Q: What does r²SCAN give for the (001) surface of KCl3 (P-1) (7.6 Å film)?
A: The surface energy is 0.06 J/m2.

Q: What does HISS give for triclinic Pb₇S₅Se₂ (110) (P1̄) (8.2 Å slab) (remark: doubtful: it includes the strain energy of another functional's geometry)?
A: The surface energy is 0.33 J/m2.

Task: estimate the r2SCAN+D3(BJ)-ATM result for orthorhombic Cd₂SSe (100) (Pmmn) (5.8 Å slab).
Answer: surface energy 0.93 J/m2

Task: estimate the PBEsol result for tetragonal intermetallic Co₄PdAl₅ (110) (P4/mmm) (4.0 Å slab).
Answer: surface energy 2.35 J/m2

Task: estimate the LDA result for tetragonal U₂N₂Te (101) (I4/mmm) (7.3 Å slab).
Answer: surface energy 1.49 J/m2

Q: What does PBEsol give for hexagonal lanthanum gold silicide LaAuSi (112̄0) (P6̄m2) (8.6 Å slab)?
A: The surface energy is 1.36 J/m2.

Task: estimate the SOGGA result for orthorhombic Y₃GeTe₂ (100) (Immm) (8.4 Å slab) (remark: doubtful: it includes the strain energy of another functional's geometry).
Answer: surface energy 1.13 J/m2

Task: estimate the optPBE-vdW result for the (010) surface of Ti3MoCo2Si3 (Amm2) (16.1 Å film) (remark: doubtful: it includes the strain energy of another functional's geometry).
Answer: surface energy 2.60 J/m2